First-principles data

amorphous InGaZnO4, Ga atom (bonded to 4 O; 3.35 Å from the defect) at interstitial H (charge -1; as H on metal; nearest metals Zn at 1.6 Å, Zn at 1.8 Å, Ga at 2.6 Å, Zn at 2.7 Å and In at 3.2 Å) by LAK on r²SCAN geometries (remark: such values missed their lab check; a learned potential made the glass; usually not the lowest form at this charge) → C_Q(⁷¹Ga) -6.4 MHz